{"formula": "an O vacancy with added 2 H near the interface of amorphous Al2O3 on amorphous SiO2", "case": "1.7 Å into the amorphous SiO2 from interface 1", "xc": "r2SCAN meta-GGA", "remark": "one site in one model; this method missed its lab check", "Si-H bond length (charge state +2) [Å]": 1.477, "harmonic Si-H stretch wavenumber (charge state +2) [cm-1]": 2248, "anharmonic Si-H stretch wavenumber (charge state +2) [cm-1]": 2187, "harmonic Si-D stretch wavenumber (charge state +2) [cm-1]": 1618, "anharmonic Si-D stretch wavenumber (charge state +2) [cm-1]": 1586}
{"formula": "As at the Si site with added H near the interface of a HfO2/SiO2 bilayer on Si0.75Ge0.25(001) strained to match Si", "case": "3.1 Å below interface 1 on the Si0.75Ge0.25 side, top SiO2/Si0.75Ge0.25(001) interface", "xc": "r2SCAN meta-GGA", "remark": "one site in one model; the passivant doesn't stay bonded at the defect; this method missed its lab check", "Si-H bond length (charge state 0) [Å]": 1.483, "harmonic Si-H stretch wavenumber (charge state 0) [cm-1]": 2178, "anharmonic Si-H stretch wavenumber (charge state 0) [cm-1]": 2085, "harmonic Si-D stretch wavenumber (charge state 0) [cm-1]": 1567, "anharmonic Si-D stretch wavenumber (charge state 0) [cm-1]": 1519}
{"formula": "C vacancy with added H near the interface of nitrided SiO2 on the polar faces of 4H-SiC", "case": "interface 1 of nitrided SiO2 on Si-face 4H-SiC (0001), 3.8 Å into the 4H-SiC", "xc": "r2SCAN meta-GGA", "remark": "one site in one model; this method missed its lab check", "Si-H bond length (charge state +1) [Å]": 1.451, "harmonic Si-H stretch wavenumber (charge state +1) [cm-1]": 2335, "anharmonic Si-H stretch wavenumber (charge state +1) [cm-1]": 2242, "harmonic Si-D stretch wavenumber (charge state +1) [cm-1]": 1680, "anharmonic Si-D stretch wavenumber (charge state +1) [cm-1]": 1632}
{"formula": "a Si dangling bond (backed by three Si) with added H near the interface of SiO2 on Si0.75Ge0.25(001) strained to Si", "case": "0.8 Å into the Si0.75Ge0.25 from interface 2", "xc": "r2SCAN meta-GGA", "remark": "one site in one model; this method missed its lab check", "Si-H bond length (charge state 0) [Å]": 1.481, "harmonic Si-H stretch wavenumber (charge state 0) [cm-1]": 2235, "anharmonic Si-H stretch wavenumber (charge state 0) [cm-1]": 2171, "harmonic Si-D stretch wavenumber (charge state 0) [cm-1]": 1608, "anharmonic Si-D stretch wavenumber (charge state 0) [cm-1]": 1575}